DFT results

Q: What does DFT-PBE give for CoNiPCl (P3m1)?
A: The magnetic moment per atom is 0.48 Bohr magnetons per atom.

Task: estimate the PBE+D3(BJ) result for rhombohedral Cd2 S1 Se1 (R3m) ((0001) biaxial strain, ε = +1%).
Answer: average volume per atom 27.2 Å³ per atom

Q: What does DFT-PBE give for tetragonal Al2 As3 Ga3 Sb2 (I-4m2) (pressurized to 6 GPa)?
A: The a is 4.082 Å, the lattice constant c is 28.76 Å, the density ρ is 5.070 g cm⁻³, the average nearest-neighbor distance is 2.471 Å, the shortest Sb–X distance (X in the first shell) is 2.572 Å and the maximum first-shell bond length around antimony is 2.581 Å.

Task: estimate the DFT-PBE result for an atomically thin sheet of tin(II) iodide.
Answer: lowest optical-branch frequency at the BZ center (negative for an imaginary mode) 56.98 cm-1